Computed values

With DFT-r2SCAN, we obtain for the (010) facet of Sc<sub>2</sub>AlNbO<sub>7</sub> (space group Cm) (8.9 Å slab) an ionization potential of 6.68 eV.
With DFT-PBEsol, we obtain for the (100) facet of Sr<sub>2</sub>CdAs<sub>2</sub> (space group Cmc2<sub>1</sub>) (6.6 Å slab) an ionization potential of 3.87 eV.